First-principles data

PBEsol gives Ti2Ta2Ru5Al in Amm2 (uniaxial [001] strain of +1%) a V/N of 14.6 Å³/atom.

MACE-MPA-0 (machine-learned potential) predicts that Ga2AlPAs2 in P3m1 ((11-20) in-plane biaxial strain of +0.75%) has a V/N of 22.8 Å³/atom.